{"formula": "CH3NHCH2CH2N(CH3)CH3 adsorbed on Al-terminated NiAl(100)", "xc": "detailed balance with unit sticking on rev-vdW-DF2", "remark": "this method missed its lab check on binding energies", "log10 of the desorption rate constant in s⁻¹ (200 °C)": -1.3, "log10 of the desorption rate constant in s⁻¹ (300 °C)": 2.4, "log10 of the desorption rate constant in s⁻¹ (400 °C)": 4.9}
{"formula": "CH3CHNCH3* on Al/Cu-terminated θ-CuAl2(101)", "xc": "detailed balance with unit sticking on optB88-vdW//rev-vdW-DF2", "remark": "the same calculation in rev-vdW-DF2 missed its lab check on binding energies", "log10 of the desorption rate constant in s⁻¹ (200 °C)": 3.7, "log10 of the desorption rate constant in s⁻¹ (300 °C)": 6.3, "log10 of the desorption rate constant in s⁻¹ (400 °C)": 8.0}
{"formula": "Al(N(CH3)2)2(dmap) adsorbed on Al-terminated Ni2Al3(10-11)", "case": "dmap: 1-dimethylamino-2-propoxide", "xc": "detailed balance with unit sticking on RPBE//rev-vdW-DF2", "remark": "the same calculation in rev-vdW-DF2 missed its lab check on binding energies", "log10 of the desorption rate constant in s⁻¹ (200 °C)": 9.9, "log10 of the desorption rate constant in s⁻¹ (300 °C)": 11.7, "log10 of the desorption rate constant in s⁻¹ (400 °C)": 12.9}
{"formula": "RhCl(CO)2 on Rh(100)", "xc": "detailed balance with unit sticking on r²SCAN+rVV10//rev-vdW-DF2", "remark": "the same calculation in rev-vdW-DF2 missed its lab check on binding energies; some starts fell apart, so it may be short-lived", "log10 of the desorption rate constant in s⁻¹ (200 °C)": -30.3, "log10 of the desorption rate constant in s⁻¹ (300 °C)": -22.0, "log10 of the desorption rate constant in s⁻¹ (400 °C)": -16.1}
{"formula": "Hacac adsorbed on Al/Cu-terminated η2-CuAl(001) (axes b < c < a)", "case": "Hacac: acetylacetone (enol)", "xc": "detailed balance with unit sticking on r²SCAN+rVV10//rev-vdW-DF2", "remark": "the same calculation in rev-vdW-DF2 missed its lab check on binding energies", "log10 of the desorption rate constant in s⁻¹ (200 °C)": -7.3, "log10 of the desorption rate constant in s⁻¹ (300 °C)": -2.6, "log10 of the desorption rate constant in s⁻¹ (400 °C)": 0.6}
{"formula": "CH3CCH on Ir(100)", "xc": "detailed balance with unit sticking on optB88-vdW//rev-vdW-DF2", "remark": "the same calculation in rev-vdW-DF2 missed its lab check on binding energies", "log10 of the desorption rate constant in s⁻¹ (200 °C)": -19.5, "log10 of the desorption rate constant in s⁻¹ (300 °C)": -13.0, "log10 of the desorption rate constant in s⁻¹ (400 °C)": -8.5}
{"formula": "SiH2Br2 adsorbed on Si-terminated ZrSi2(021) (axes c < a < b)", "xc": "detailed balance with unit sticking on optB88-vdW//rev-vdW-DF2", "remark": "the same calculation in rev-vdW-DF2 missed its lab check on binding energies", "log10 of the desorption rate constant in s⁻¹ (200 °C)": 11.0, "log10 of the desorption rate constant in s⁻¹ (300 °C)": 12.0, "log10 of the desorption rate constant in s⁻¹ (400 °C)": 12.6}
{"formula": "NO adsorbed on Al/Ru-terminated RuAl(110)", "xc": "detailed balance with unit sticking on optB88-vdW//rev-vdW-DF2", "remark": "the same calculation in rev-vdW-DF2 missed its lab check on binding energies", "log10 of the desorption rate constant in s⁻¹ (200 °C)": -12.8, "log10 of the desorption rate constant in s⁻¹ (300 °C)": -7.8, "log10 of the desorption rate constant in s⁻¹ (400 °C)": -4.3}